HISS run on orthorhombic MgHg2S3 in No. 44 finished: calculated minimum direct band gap = 1.921 eV
rVV10 run on monoclinic KSnFI2 in No. 11, (001) biaxial strain, ε∥ = +3%, ε⊥ = 0 finished: calculated minimum direct band gap = 2.299 eV